Simulation summary

| crystal | symmetry | system | theory | result |
|---|---|---|---|---|
| Mo₂Se₈TaV | P3m1, trigonal | - | r2SCAN+rVV10 | density of states within about 0.4 eV of the Fermi energy 0.199 states/eV per atom; electron spin polarization in an energy window around EF -9.35 %; maximum site-projected spin moment 1.139 μB |
| In₃Pu | Pm3̄m, cubic | - | HSE | density of states within about 0.4 eV of the Fermi energy 0.913 states/eV per atom |
| Al₄Cu₂MoNb | P4̄m2, tetragonal | - | r²SCAN | density of states within about 0.4 eV of the Fermi energy 0.597 states/eV per atom |
| MoNb₃Se₂Te₆ | P3m1, trigonal | -1.5% uniaxial strain along [1-100] | DFT-LDA | density of states within about 0.4 eV of the Fermi energy 0.682 states/eV per atom |
| Ti3W3Al2C4 | P3m1 | -1.6% uniaxial strain along [0001] | GGA-PBEsol | density of states within about 0.4 eV of the Fermi energy 0.372 states/eV per atom; E(ε) − E(0) 3.079 meV per atom; tension-positive uniaxial stress -5.041 GPa |
| As₂FeV | Pmc2₁, orthorhombic | spins up-down-up-down | r²SCAN | density of states within about 0.4 eV of the Fermi energy 0.592 states/eV per atom; maximum site-projected spin moment 2.441 μB |
| GaPd₆Zr | Amm2, orthorhombic | +1.5% biaxial strain in the (001) plane, other dimensions held | HSE | density of states within about 0.4 eV of the Fermi energy 0.216 states/eV per atom |
| Ca3V2O7 | I4/mmm | - | SOGGA11 | density of states within about 0.4 eV of the Fermi energy 0.319 states/eV per atom; electron spin polarization in an energy window around EF 1.65 %; maximum site-projected spin moment 0.046 μB |
| Si3C2Sn | P3m1 | +1.5% biaxial strain in the (0001) plane, other dimensions held | r2SCAN+D3(BJ)-ATM+SOC | density of states within about 0.4 eV of the Fermi energy 0.098 states/eV per atom; E(ε) − E(0) 6.584 meV per atom; average of the two in-plane principal stresses (tension taken as positive) 4.431 GPa |
| Th3P4-type La₃Te₄ | - | +2% uniaxial strain along [110], other dimensions held | r²SCAN | density of states within about 0.4 eV of the Fermi energy 0.820 states/eV per atom; E(ε) − E(0) 3.162 meV per atom; tension-positive uniaxial stress 1.397 GPa |
| Co₁₀CuPd | P6̄m2, hexagonal | - | GGA-PBEsol | density of states within about 0.4 eV of the Fermi energy 0.903 states/eV per atom; maximum site-projected spin moment 1.795 μB |
| GaNiPt₄ | Cmmm, orthorhombic | spins alternating (001) planes | GGA-PBEsol | density of states within about 0.4 eV of the Fermi energy 0.885 states/eV per atom; maximum site-projected spin moment 0.000 μB; total energy minus that of the run with ferromagnetic starting moments 3.01 meV per Ni atom |